isolated Co adatom on Mo(110) with 25% Pb in the top layer
functional: r2SCAN+rVV10
remark: the adatom is metastable, as it's lower once it enters or rearranges the surface; the added element's arrangement is assumed
shortest adatom–Mo bond length at the global-minimum site: 2.48 Å
height h at the preferred adsorption site, above the top atom of the clean surface: 0.96 Å
Bader charge at the most stable site: -0.19 e
absolute value of the Hirshfeld-projected spin moment on the adatom, most stable site: 1.94 μB

the gas-phase dissociation WCl5(NHtBu)⁺ → WCl4(NHtBu)⁺ + Cl
functional: ωB97M-V//ωB97X-D3(BJ)
remark: not checked against measurements; the ion is at best metastable
dissociation energy D_0: 1.02 eV

zinc-blende Si$_{0.5}$Ge$_{0.5}$, complex of a B-for-Ge substitution and a F interstitial defect, an ordered alloy, charge -1, spin 1/2, about Cs symmetry, nucleus: Ge with 1 F at 2.24 Å and 3 Si at 2.35 to 2.36 Å, with the most spin
functional: DD-PBE0 on HSE06 geometries
remark: this charge is never the stable one; probably depends on the cell's size
Voronoi spin population of the atom: 0.270 electrons

rhenium (P6$_3$/mmc), isolated 0.42 nm thick (10$\bar{1}$1) slab, 4 atomic layers, both faces Re-terminated and cut 0.35 Å above the next layer, 300 K, current along [11-2-3]
functional: PBEsol on rescaled r2SCAN geometries
remark: not checked against measurements
Sharvin conductance per width G$_{Sh}$/W at a Fermi-level offset of -0.2 eV: 6.73 G₀/nm
Sharvin conductance per width G$_{Sh}$/W at a Fermi-level offset of -0.1 eV: 6.58 G₀/nm
Sharvin conductance per width G$_{Sh}$/W at a Fermi-level offset of +0.1 eV: 5.79 G₀/nm
Sharvin conductance per width G$_{Sh}$/W at a Fermi-level offset of +0.2 eV: 6.52 G₀/nm